crystal & symmetry & method & result \\
\hline
C$_{30}$H$_{32}$N$_2$ & P-1, No. 2 & r²SCAN+rVV10 & second-order elastic constant C$_{24}$ 3.9 GPa; second-order elastic constant C$_{25}$ -1.4 GPa; second-order elastic constant C$_{26}$ -0.9 GPa; second-order elastic constant C$_{34}$ -4.6 GPa; second-order elastic constant C$_{35}$ 3.8 GPa; second-order elastic constant C$_{36}$ -1.8 GPa \\
Ga2(SeO4)3 & R-3 & r²SCAN & second-order elastic constant C$_{15}$ 2.6 GPa \\